First-principles data

Formula  Space group  System  Functional  Remark  Result
Mg2Ni3Si  R-3m  neutral Mg vacancy, 24-atom cell, from the pure elements  rev-vdW-DF2  doubtful: it includes the strain energy of another functional's geometry  E_form 2.00 eV
HgGa2Se2 (010)  C2/m, #12  film thickness 7.5 Å  PBEsol  -  ⟨d_NN⟩ 2.522 angstrom; separation of the film's two opposite outermost atomic planes 5.966 angstrom; separation of the closest pair of atoms 2.308 angstrom
Hf2Ta5MoC6  P1, #1  neutral Mo_Hf (site 2 of 2), 28-atom host supercell, chemical potentials taken from the elemental phases  PBEsol  -  E_form 1.81 eV
Sc2ZnAl (110)  P4/mmm, #123  film thickness 7.0 Å  PBEsol  -  vacuum work function 3.99 eV
NbVW2  F-43m, #216  neutral Nb_W (next to 4 V and 4 W), 32 atoms/cell  HSE06  -  density of electronic states g(E) within roughly 0.4 eV on either side of the Fermi level 0.783 states/eV per atom
Ti6CoSb2  P-62m, #189  neutral Sb_Ti (14-fold site), 27-atom host supercell, chemical potentials taken from the elemental phases  PET-MAD-S 1.6 (machine-learned potential)  -  E_form 0.56 eV
rock-salt TaC  Fm-3m  Rh substituting for Ta, 1 in 16  HSE06  doubtful: it includes the strain energy of another functional's geometry  substitution energy 4.04 eV
Pd12In3Sn  P4/mmm, #123  Hg_In (site 1 of 2), 1/6 substitution  PBEsol  -  substitution energy 1.25 eV
FeB-type lanthanum monosilicide (001)  -  film thickness 12.0 Å  PET-MAD-S 1.6 (machine-learned potential)  -  surface energy 1.24 J/m2
LaNiRuGe2  I-4m2, #119  -  r2SCAN  -  density of electronic states g(E) within roughly 0.4 eV on either side of the Fermi level 0.594 states/eV per atom
MgAu7Al2 (110)  I4/mmm, #139  film thickness 6.4 Å  PBEsol  -  calculated energy band gap 0.00 eV
Na2Al2SSe3  C2, #5  Br_S, 1/6 substitution  r2SCAN  -  a 11.66 angstrom; cell parameter along the b axis 6.494 angstrom; c 6.525 angstrom; average distance from the dopant site to its 2 nearest neighbors 2.610 angstrom; relative variation of the volume per atom 1.860 %
Ta6W5Mo (010)  Immm, #71  film thickness 6.8 Å  HISS  doubtful: it includes the strain energy of another functional's geometry  surface energy 3.47 J/m2
Mg2Cd3Se5  I-4m2, #119  I_Se (site 1 of 3), 1/25 substitution  HSE06  -  calculated largest spacing between adjacent energy levels near the Fermi level 2.124 eV; calculated HOMO-LUMO energy gap ΔE_HL 0.000 eV
InGa6N7  R3, #146  O_N (site 1 of 3), 1/14 substitution  HSE06  -  calculated largest spacing between adjacent energy levels near the Fermi level 2.050 eV; calculated HOMO-LUMO energy gap ΔE_HL 0.000 eV
Li2PbGeCl6  R3, #146  Zn_Li (site 1 of 2), 1/6 substitution  HSE06  doubtful: it includes the strain energy of another functional's geometry  substitution energy 3.62 eV
MgGa (110)  Cmcm, #63  film thickness 11.0 Å  r2SCAN  -  calculated energy band gap 0.00 eV
Nb5WC2N4  Imm2, #44  neutral V_Nb (site 3 of 3), 24 atoms/cell  BEEF-vdW  -  density of electronic states g(E) within roughly 0.4 eV on either side of the Fermi level 0.383 states/eV per atom
Sb3AsAg4Se8  R-3m, #166  -  PET-OMat-S (machine-learned potential)  -  elastic-constant Debye temperature T_D 195.3 K
Ba2BiTaO6  R-3, #148  Se_Ta, 1/4 substitution  HISS  doubtful  total spin magnetic moment of the cell 0.500 μB; largest on-site spin moment 0.084 μB
VMoSi (10-10)  P-62m, #189  film thickness 11.5 Å  r2SCAN+SOC  -  vacuum work function 4.59 eV
Sb2S3  P-1  Br substituting for S (site 1 of 6), 1 in 24  r2SCAN+D3(BJ)  -  a 6.247 angstrom; cell parameter along the b axis 8.797 angstrom; c 10.51 angstrom; average distance from the dopant site to its 2 nearest neighbors 2.996 angstrom; relative variation of the volume per atom -0.088 %
In3GaAl2P6  Pm, #6  neutral V_P (site 6 of 6), 24 atoms/cell  r2SCAN  -  mean outward displacement of first-shell atoms from the defect site -0.153 angstrom; largest host-atom relaxation distance 0.753 angstrom
LaPtSiGe  Amm2, #38  -  r2SCAN  -  polycrystalline shear wave velocity 2.530 km/s; elastic-constant Debye temperature T_D 307.3 K
europium hydride bromide (EuHBr)  P4/nmm, #129  (100) facet, film thickness 6.1 Å  HISS  -  electron affinity (EA) 1.46 eV
PdSn (10-10)  P63/mmc, #194  film thickness 14.1 Å  optB88-vdW  -  vacuum work function 4.34 eV
Sr2Zr2Sb2OF2 (100)  I4/mmm, #139  film thickness 6.5 Å  r2SCAN  -  ⟨d_NN⟩ 2.450 angstrom; separation of the film's two opposite outermost atomic planes 4.522 angstrom; separation of the closest pair of atoms 2.126 angstrom
SrBiVO5  P-1  -  PBEsol  -  atomic volume 15.6 Å^3/atom
RuCu  -  slab cut parallel to the (11-20) plane, ca. 8 Å thick, outermost ruthenium exchanged for cobalt  BEEF-vdW  -  density of electronic states g(E) within roughly 0.2 eV on either side of the Fermi level 1.206 states/eV per atom; DOS spin polarization near E_F -8.20 %; largest on-site spin moment 1.661 μB
YNiAl2 (100)  Cmmm, #65  film thickness 8.3 Å  HSE06  -  vacuum work function 4.13 eV
marcasite-type osmium ditelluride (010)  -  film thickness 6.4 Å  r2SCAN+rVV10  -  calculated energy band gap 0.18 eV
Ni6HfGe4  P-6m2  Fe substituting for Ni (11-fold site), 1 in 18  r2SCAN  -  density of electronic states g(E) within roughly 0.4 eV on either side of the Fermi level 0.499 states/eV per atom